Calculated properties

We ran the study of a defect (r²SCAN+rVV10, against HSE06's band edges) on a substitutional boron impurity at the carbon site (B_C) in C5H7ON3S·3H2O (P-1, #2) and found that its defect formation energy (DFE) with EF at the center of the band gap, under defect-favoring growth conditions is 1.35 eV.

When Cu2YKO4 (P4/mmm, #123) is calculated with r2SCAN meta-GGA, the net magnetization is 0.00 μB per atom.

We ran r2SCAN meta-GGA on Ni3Fe2 (I4/mmm, #139) and found that its mass per unit volume is 8.66 g/cc, its energy above the lowest-energy combination of other phases is 31 meV/atom, its cohesive energy is 4.74 eV per atom and its DOS at EF is 0.62 per eV per atom.

When Mg2SeS (P-4m2, #115) is calculated with HSE06 hybrid DFT, the B (HSE06) is 54 GPa, the shear modulus calculated with the HSE06 hybrid functional is 19 GPa and the E (HSE06) is 52 GPa.

We ran the study of adsorption in HSE06 (starting from r²SCAN+rVV10's structures) on the (101) surface of LiTeBr4 (P-1) (slab: large) and found that its CO adsorption energy (HSE06) is -0.21 eV.

We ran r2SCAN meta-GGA on the (001) surface of CrCa16Si7O32 (P1, #1) and found that its γ_surf is 1.02 J m⁻².

When Ni10YLa (Pmmm, #47) is calculated with r2SCAN meta-GGA, the volume per atom is 13.6 Å³/atom.

We ran r2SCAN meta-GGA on Mo6ErS8 (R-3, #148) and found that its formation energy per atom is -1.06 eV per atom.